DFT results

When Al4CoIr5 (P4/mmm) (-0.5% biaxial strain in the (001) plane) is calculated with DFT-PBEsol, the V/N is 13.2 A^3/atom.